cubic CmAs (001) (space group Fm-3m), 14.5 Å film by LDA (remark: doubtful: it includes the strain energy of another functional's geometry) → surface energy 0.9 J/m2